Simulation summary

Q: What does rev-vdW-DF2 give for the reaction Ru(Me-amd)2(CO)2* → Ru(Me-amd)(CO)2* + Me-amd* on Ru(10-15) precovered with 11.8 H per nm² (1.69 nm² cell, Me-amd: N,N'-dimethylacetamidinate) (remark: this method missed its lab check on clean surfaces' barriers; the barrier may be far too high, as the path may not begin at the reactant's lowest pose; the saddle has no imaginary mode on a rigid slab; it binds differently on the clean surface)?
A: The ΔE_TS relative to the clean surface (gas-phase reference for both) is 1.89 eV.